| Formula | Space group | Case | Functional | Remark | Substitution energy [eV] |
|---|---|---|---|---|---|
| InAu₂Hf | Fm3̄m, #225 | point defect Cd_In, 1/8 substitution | GGA-PBEsol | doubtful | -0.3 |
| ordered Sn₀.₁₂₅Ge₀.₆₂₅Si₀.₂₅ | I4̄, #82 | point defect Pb_Sn, 1/5 substitution | PET-OMAD-S (machine-learned potential) | - | 0.6 |
| MgLa2Sn8 | Cmmm | Ga substituting for Sn (site 2 of 3), 1 in 24 | HSE | - | 0.1 |
| PNO | I2₁2₁2₁, #24 | point defect Si_P, 1/12 substitution | GGA-PBEsol | - | 0.1 |
| AlGa₅AsSb₅ | P3m1, #156 | point defect Ge_Ga (site 2 of 5), 1/15 substitution | r²SCAN | - | 1.1 |
| orthorhombic ZrCaO₃ | - | point defect Sr_Zr, 1/8 substitution | DFT-LDA | doubtful: it includes the strain energy of another functional's geometry | 8.5 |
| Al₆Cu₂CoIr | P3m1, #156 | point defect Pt_Ir, 1/4 substitution | SOGGA | doubtful: it includes the strain energy of another functional's geometry | -0.4 |
| CsCl-type RuSi | Pm-3m | Nb substituting for Si, 1 in 16 | r²SCAN | doubtful | 1.0 |
| ilmenite NiTiO3 | R-3 | Mg substituting for Ni, 1 in 8 | r2SCAN+rVV10 | not the ground state; doubtful: it includes the strain energy of another functional's geometry | -3.8 |
| AlAu₂Ti | Fm3̄m, #225 | point defect Ag_Au, 1/16 substitution | PET-OMat-S (machine-learned potential) | - | 0.6 |
| BiIn₇Au₄ | P4̄3m, #215 | point defect Sb_Bi, 1/4 substitution | SevenNet-l3i5 (machine-learned potential) | - | 0.0 |
| ordered In₀.₄Ga₀.₆Sb | F222, #22 | point defect Ge_Ga (site 2 of 2), 1/9 substitution | r²SCAN | - | 1.2 |